Computed values

clean monoclinic HfO2(001) surface, O atom (in C5HF6O2; bonded to C, and to Hf of the surface) of reacted hexafluoroacetylacetone (enol) (split into C5HF6O2 (on Hf and O) and H (on O)), at a coverage of 0.95/nm² by HSE06 ΔSCF on r²SCAN+rVV10 geometries (remark: not checked against measurements; the surface is metastable, as it has a lower form; other products may be lower) -> core-level O 1s binding-energy shift relative to O bonded to C in gaseous Hhfac -1.98 eV
Al(C2H5)(EtCp) adsorbed on Al/Ru-terminated RuAl(110) by rev-vdW-DF2 (remark: an adsorbate's ring lies on the surface, and has nearly left its metal; some starts fell apart, so it may be short-lived) -> d_min(Al–Ru), adsorbate Al to surface Ru 2.51 Å, shortest bond from adsorbate Al to surface Al 2.61 Å, d_min(C–Ru), adsorbate C to surface Ru 2.23 Å, d_min(C–Al), adsorbate C to surface Al 2.25 Å, longest aluminum-carbon bond length in the adsorbate 2.24 Å, maximum C-C bond length within the adsorbate 1.54 Å
CdF2 (111) surface, reaction Cd* + 2 F* + 2 Hacac(g) → Cd vacancy + Cd(acac)2(g) + 2 HF(g) at a top Cd atom (originally bonded to 7 F), in-plane supercell area: 1.50 nm2 by r²SCAN+rVV10 (remark: this method missed its lab check on which materials etch) -> overall reaction energy per atom removed 3.96 eV
β-Si3N4(0001) with 6.0 NH2 and 6.0 NH per nm², band of the Si-N stretch of NH2 bonded to Si (mixed with the motion of the slab's own bonds; one mode per cell) at the reacting site after the step N-HfCl2(NH2)* + NH3 → N-HfCl(NH2)2* + HCl (earlier: HfCl4 binds at N-H and loses Cl as HCl, then NH3 replaces the grafted group's Cl with NH2, releasing HCl), 1.5 nm² cell by DFT-PBEsol (remark: not checked against measurements; the product may have lower forms; less sure, as it couples to atoms that were held) -> IR intensity per cell with the field normal to the surface 0.0 km/mol
ZnTe, aluminum dopant on a zinc site complexed with a nitrogen dopant on a tellurium site, charge 0, C3v symmetry, local vibrational mode: the 2nd highest of 4 found about its light atoms, 2-fold degenerate by DFT-r2SCAN (remark: further local modes may be missing) -> KE(defect N)/KE(mode) 0.93, KE(defect Al)/KE(mode) 0.02
(2×1)-reconstructed diamond(100) surface, each dimer carbon bonded to a single H, etch step (*C)2(*CH)CH + NF2(g) → (*C)2(*CH)C• + NHF2(g) (NF2• taking H), lateral cell size: 1.01 nm² by transition-state theory on HSE06-D3(BJ)//r²SCAN+rVV10 (remark: this method missed its lab check on barriers; semilocal DFT tends to lower or remove radicals' barriers; the products lie above the transition state) -> log₁₀ of the barrier-crossing rate (s⁻¹ per free site) from the gas phase at 25 °C and 1 Torr -13.5, log₁₀ of the barrier-crossing rate (s⁻¹ per free site) from the gas phase at 250 °C and 1 Torr -6.7, log₁₀ of the barrier-crossing rate (s⁻¹ per free site) from the gas phase at 600 °C and 1 Torr -2.9, base-10 logarithm of the first-order rate constant in s⁻¹ for reaction of the adsorbed reactant at 25 °C -4.8
amorphous ternary oxide containing indium and gallium in a mole ratio of 3 to 1, O atom (bonded to 2 In and 1 Ga; 3.32 Å from the defect) at an O vacancy holding one H (charge +1; as H on metal; the missing O was bonded to 3 In and 1 Ga; nearest metals In at 2.1 Å, In at 2.1 Å, Ga at 2.4 Å, In at 2.6 Å and In at 3.6 Å) by DFT-r2SCAN (remark: not checked against measurements; a learned potential made the glass; without the cell's charged background, about 0.2 eV higher per unit of positive charge; with the core hole its sign may differ) -> O 1s binding energy shift in the initial-state approximation, relative to the O mean in the pristine film -0.11 eV, initial-state chemical shift of the O 1s XPS binding energy from the same atom's defect-free value 0.04 eV
distorted cubic TaN(100) without adsorbates, C atom (bonded to 2 H, O and C; one of 4 alike) of intact adsorbed Si(OEt)4, at a coverage of 0.65/nm² by r²SCAN ΔSCF on r²SCAN+rVV10 geometries (remark: its lab check passed, but had no case like this; the thin slab distorts; the surface is metastable, as it has a lower form; the slab is probably too thin, so it may be 0.4 eV off; the hole is probably overscreened in this small cell) -> binding energy of the C 1s photoemission line (zero at the Fermi level, calibrated using one measured line) 287.48 eV
amorphous ternary oxide containing gallium and zinc in a mole ratio of 1 to 2, O atom (of those within 4 Å) whose 1s level changes most at an O vacancy holding one H (charge -1; with two electrons trapped on metals) by r²SCAN ΔSCF (remark: not checked against measurements; a learned potential made the glass; some sites may ionize in a larger cell; some sites include a lasting rearrangement of the glass; most sites are probably less stable than at charge +1) -> O 1s XPS BE shift variability between sites (1 SD, n = 23) 0.33 eV
monoclinic Ga2O3, hafnium dopant on a gallium site complexed with a zinc dopant on a gallium site, charge +1, spin 1/2, on the Ga site with 4 O at a mean 1.84 Å and the Ga site with 6 O at a mean 2.00 Å, about C1 symmetry, nucleus: Ga with 6 O at 1.92 to 2.06 Å, 2.02 Å from the atom with the most spin by r²SCAN on HSE06 geometries (remark: the sign means little, as η is near 1) -> CQ(⁶⁹Ga) 9.56 MHz
an O vacancy with added Cl near the interface of monoclinic HfO2(001) on amorphous SiO2, 0.2 Å into the monoclinic HfO2 from interface 1 by HISS (remark: one site in one model; the defect moves or rebonds away from this site; includes a wider rearrangement of the stack; its depth differs with its charge; not checked against measurements) -> passivation reaction energy (negative if exothermic) exchanging atoms with Cl2 molecules (Fermi level at mid-gap of monoclinic HfO2) 0.22 eV, passivation reaction energy (negative if exothermic) from HCl, releasing 1/2 H2 (Fermi level at mid-gap of monoclinic HfO2) 1.24 eV
an N dangling bond (backed by two Ga and one Al) near the interface of Si3N4 on the polar faces of Al0.25Ga0.75N, 0.8 Å into the Al0.25Ga0.75N from interface 2, the N face, (000-1), of Al0.25Ga0.75N against Si3N4, total charge 0, reaction: N-H → bare N + H on a nearby anion by HSE06 + transition-state theory with a kT/h prefactor (remark: one path at one site in one model; not checked against measurements) -> log10 of the ZPE-corrected forward rate constant in s⁻¹ at 125 °C -8.6, log10 of the ZPE-corrected forward rate constant in s⁻¹ at 400 °C 0.4, log10(k_reverse [s⁻¹]) at 125 °C, incl. ZPE 3.3, log10(k_reverse [s⁻¹]) at 400 °C, incl. ZPE 7.4
O interstitial near the amorphous HfO2/amorphous In3GaZn2O8 interface, 5.1 Å deep in the a-HfO2 layer measured from interface 1, with bonds to 3 Hf and 1 O when charged +2, and to 3 Hf when charged -2 by DFT-HSE06 (remark: one site in one model; the defect moves or rebonds away from this site; a charge may be bound only by the small cell; this method missed its lab check) -> effective correlation energy U for defect charge q = +1 -0.17 eV, effective correlation energy U for defect charge q = 0 1.73 eV
α-Al2O3, germanium dopant on an aluminum site complexed with an yttrium dopant on an aluminum site, charge 0, spin 1/2, about C3 symmetry, nucleus: Al with 6 O at 1.84 to 1.99 Å, 3.49 Å from the atom with the most spin, mean of 3 alike by PBEsol on HSE06 geometries (remark: this charge is never the stable one; the isotropic part lacks core polarization) -> isotropic component of the aluminum-27 hyperfine interaction 6.34 MHz, ²⁷Al anisotropic hyperfine constant b (A∥ = a + 2b) 0.75 MHz
α-AlF3(01-12) carrying one AlF3 adspecies, ligand transfer F* + AlCl3 → Cl* + AlFCl2, which hands Cl to the added Al atom (originally bonded to 5 F), in-plane supercell area: 1.92 nm2 by transition-state theory on RPBE//r²SCAN+rVV10 (remark: r2SCAN+rVV10 missed its lab check on barriers; a higher saddle may lie on the way; a lower path may exist; the barrier may be largely the molecule's release from another site; this method's largest rise lies between other states) -> log10 of the first-order rate constant in s⁻¹ for reaction of the adsorbed reactant at 150 °C 2.5, log10 of the first-order rate constant in s⁻¹ for reaction of the adsorbed reactant at 250 °C 4.7, log10 of the first-order rate constant in s⁻¹ for reaction of the adsorbed reactant at 350 °C 6.2
cubic Y2O3, aluminum dopant on an yttrium site, net charge +1, electron spin 1/2, host Y site with 6 bonds to O averaging 2.28 Å, symmetry close to C1 by PBEsol on HSE06 geometries -> integrated spin density summed over all Al sites 0.00 electrons, integrated spin density summed over all O sites 1.03 electrons, integrated spin density summed over all Y sites -0.02 electrons